Computed values

Formula; Symmetry; Theory; Remark; Relative energy E_rel (reference: R-3 structure) [meV/atom]
monoclinic magnesium metagermanate (MgGeO3); P2_1/m; LDA; doubtful: it includes the strain energy of another functional's geometry; 117.5